According to RPBE//rev-vdW-DF2, CH<sub>3</sub>C(C)CH<sub>3</sub>(ads) → CH<sub>3</sub>C(C)CH<sub>2</sub>(ads) + H(ads) on RuAl(110) with mixed Al/Ru termination has an activation barrier from the adsorbed reactant of 0.78 eV.
According to r2SCAN+rVV10, α-quartz SiO2(10-10) with 7.6 vicinal silanols per nm², after adsorbing 1.5 HF per nm² (1.31 nm² cell) has a shift of the vacuum level from the unmodified surface (against the potential deep in the slab) of 0.03 eV.
At the HSE06 on r2SCAN geometries level, a Ga atom (neighbours O at 1.81, 1.82, 1.89 and 1.93 Å; nearest metal Ga at 2.79 Å; 2.06 Å from the defect) at an O vacancy (charge +2; the missing O was bonded to 3 Ga; nearest metals Ga at 1.7 Å, Ga at 2.1 Å, Ga at 2.2 Å, Ga at 2.5 Å and Ga at 3.3 Å) in a-In-Ga-O (cation ratio In:Ga = 1:5) (remark: such values missed their lab check; a learned potential made the glass) shows a quadrupole coupling C_Q of ⁷¹Ga of 25.4 MHz and a field-gradient asymmetry η of 0.84.
At the hybrid DFT (HSE06) level, O on N's site with added H near the interface of Al2O3 on GaN(0001) (6.2 Å into the GaN from interface 2, the N face, (000-1), of GaN against Al2O3) (remark: one site in one model; the passivant doesn't stay bonded at the defect) shows a net spin moment (charge state +2) of 0.00 μB.
According to DD-PBE0 on HSE06 geometries, a W<sub>Hf</sub>-Al<sub>Hf</sub> pair in m-HfO<sub>2</sub> (charge -1, spin 1, about C1 symmetry, nucleus: Al with 6 O at 1.85 to 2.12 Å, part of the defect, 3.35 Å from the atom with the most spin) (remark: the isotropic part lacks core polarization) has an isotropic ²⁷Al hyperfine coupling a of 19.3 MHz and an axial ²⁷Al hyperfine coupling b (A∥ = a + 2b) of 0.93 MHz.
According to spin-polarized r2SCAN+rVV10 on geometries relaxed without spin, the TiN/o-Hf<sub>0.5</sub>Zr<sub>0.5</sub>O<sub>2</sub>/TiN stack in short circuit ((001)-oriented Pca2_1 film, Ti-terminated (111) electrodes) (8 cation planes thick, ordered alloy, rock-salt TiN strained to fit the film, abrupt single-domain model, polarization counted from cubic fluorite, with Ru in place of the metal of the electrode's first plane at its top interface, polarized away from the top interface) (remark: the same calculation in HSE06 missed its lab check; the film became distorted at an interface) has an electron barrier (interface that the polarization points away from) of 1.35 eV, an electron barrier (interface that the polarization points toward) of 0.36 eV, a hole barrier (interface that the polarization points away from) of 3.22 eV and a hole barrier (interface that the polarization points toward) of 4.21 eV.
At the DFT (r2SCAN) level, a Ti<sub>Mo</sub>-O<sub>S</sub> pair in 2H-MoS<sub>2</sub> [P6<sub>3</sub>/mmc, No. 194] (2H polytype, at the measured lattice, charge -2) (remark: such values missed their lab check, which had only other elements) shows an initial-state S 2p binding-energy shift from the perfect crystal (mean over 2 atoms 4.0 Å from the defect's centre) of -0.74 eV and an initial-state Mo 3d binding-energy shift from the perfect crystal (mean over 2 atoms 4.1 Å from the defect's centre) of -0.94 eV.
According to HSE06 ΔSCF on r2SCAN+rVV10 geometries, a C atom (bonded to H, 2 C and Co; one of 5 alike) of intact adsorbed CoCp(CO)2 on bare Ge(100), with buckled dimers (p(2×2)) (coverage 0.78 per nm²) (remark: not checked against measurements; less sure, as electrons probably drifted into a level that the hole pulls down) has a core-level C 1s binding-energy shift (relative to C bonded to H, 2 C and Co in gaseous CoCp(CO)2) of -0.46 eV.
According to DFT (r2SCAN), Pd migration by the interstitial mechanism in HfSiO4 [I41/amd] (path: the lowest for long-range travel along one line, charge 0) (remark: not checked against measurements) has a migration barrier at a hydrostatic volume change of -1.5% of 0.093 eV, a migration barrier at a hydrostatic volume change of +1.5% of 0.111 eV, a migration barrier at -2% biaxial strain in the (001) plane of 0.093 eV, a migration barrier at +2% biaxial strain in the (001) plane of 0.097 eV, a migration barrier at -1% strain under uniaxial stress along [100] in the most favourable orientation of 0.122 eV and a migration barrier at +1% strain under uniaxial stress along [100] in the most favourable orientation of 0.122 eV.
At the DFT (PBEsol) level, randomly distributed Si_Fe substitutional defects in FeSi<sub>2</sub> [P4/mmm, No. 123] (6.2 per 100 lattice sites, or 19% of the Fe sites, begun with parallel moments) (remark: a cell changed shape, which a film might not allow) shows a shortest distance from Fe to the nearest Fe of 2.57 Å, a shortest distance from Fe to the nearest Si of 2.21 Å and a shortest distance from Si to the nearest Si of 2.27 Å.
At the PBE0-D3(BJ)//ωB97X-D3(BJ) level, gaseous CoCp(PF3) (name: (cyclopentadienyl)(trifluorophosphine)cobalt) (remark: not checked against measurements; a ground state's spin is unsure) shows an adiabatic ionization energy of 7.15 eV.
According to TASK on r2SCAN geometries, Mo-doped α-Ga<sub>2</sub>O<sub>3</sub> (R-3c) with 3.12% of the Ga sites substituted (1.3×10²¹ cm⁻³) (periodic array of neutral dopants, at the undoped r2SCAN lattice, no spin-orbit coupling) (remark: not checked against measurements; one dopant per cell can't show mixed charge states) has a number of free carriers per dopant in the host's bands of 0.00.